Computed values

| Crystal | Space group | System | Method | Remark | Result |
|---|---|---|---|---|---|
| tetragonal HfO2 (hafnium oxide) | P4_2/nmc | Er dopant on a Hf site (Er_Hf) | r²SCAN | this charge state isn't settled | distance from the Er atom to its nearest neighbour, O (charge +1) 2.16 Å; displacement of the Er atom from the lattice site (charge +1) 0.08 Å |
| triclinic HfZrO4 (HZO) | P-1 | Er dopant on a Zr site (Er_Zr), ordered alloy | r²SCAN | - | distance from the Er atom to its nearest neighbour, O (charge 0) 2.15 Å; displacement of the Er atom from the lattice site (charge 0) 0.11 Å |
| rhombohedral ZnInGaO4 (indium gallium zinc oxide) | R3m | Er dopant on a Ga site (Er_Ga) | HSE | - | distance from the Er atom to its nearest neighbour, O (charge 0) 2.10 Å; displacement of the Er atom from the lattice site (charge 0) 0.05 Å |
| monoclinic ZrO2 | P21/c | Er on Zr's site | DD-RSH-CAM | this charge state isn't settled | distance from the Er atom to its nearest neighbour, O (charge -1) 2.18 Å; displacement of the Er atom from the lattice site (charge -1) 0.04 Å |
| rutile TiO2 | P42/mnm | Er on Ti's site | DD-RSH-CAM | - | distance from the Er atom to its nearest neighbour, O (charge +1) 2.13 Å; displacement of the Er atom from the lattice site (charge +1) 0.41 Å; distance from the Er atom to its nearest neighbour, O (charge -1) 2.17 Å; displacement of the Er atom from the lattice site (charge -1) 0.05 Å |
| inverse spinel zinc orthostannate | P4_122 | Er dopant on a Zn site (Er_Zn), Wyckoff 4c, CN = 4 (O), d_avg = 1.99 Å | r²SCAN | - | distance from the Er atom to its nearest neighbour, O (charge +1) 2.08 Å; displacement of the Er atom from the lattice site (charge +1) 0.01 Å |
| bixbyite diindium trioxide | Ia3̄, #206 | Er-on-In substitution, Wyckoff position 24d, coordinated by 6 O at an average distance of 2.19 Å | DD-RSH-CAM | this charge state isn't settled | distance from the Er atom to its nearest neighbour, O (charge +2) 2.19 Å; displacement of the Er atom from the lattice site (charge +2) 0.19 Å; distance from the Er atom to its nearest neighbour, O (charge 0) 2.21 Å; displacement of the Er atom from the lattice site (charge 0) 0.01 Å |